First-principles data

Compound, System, Theory, Remark, "log10 θ_eq of the intact molecule at 250 °C, neglecting reactions"
"OH-covered m-HfO2(-111) (terminal hydroxyls: 2.3 nm⁻², bridging hydroxyls: 2.3 nm⁻²)", "Mo(CO)6 adsorbed, 1.31 nm² cell, gas at 10 Pa", transition-state theory on optB88-vdW//r²SCAN+rVV10, not checked against measurements, -6.1
Cu(111) (clean surface), "HfI4 adsorbed on a full inhibitor layer of butylphosphonic acid (bound by BuPO3H2 → PC4H10O3* + ½ H2; 5.4 per nm²), less one molecule per cell,, 1.48 nm² cell, gas at 10 Pa", transition-state theory on rev-vdW-DF2//r²SCAN+rVV10, not checked against measurements; the reference layer relaxed to a lower form; with estimated vibrations, -11.6
hydroxylated wz-ZnO(0001) slab with a bridging OH surface density of 5.6 nm⁻², "bis(cyclopentadienyl)ruthenium adsorbed, 1.08 nm² cell, gas at 10 Pa", transition-state theory on rev-vdW-DF2//r²SCAN+rVV10, not checked against measurements; the polar slab has an unscreened field, -7.4
bare Co(0001), "H2O adsorbed on a full inhibitor layer of ethanol (bound by EtOH → C2H5O* + ½ H2; 5.4 per nm²), 1.47 nm² cell, gas at 10 Pa", transition-state theory on r²SCAN+rVV10, this method missed its lab check on layers' densities and losses; includes a rearrangement of the surface, -12.7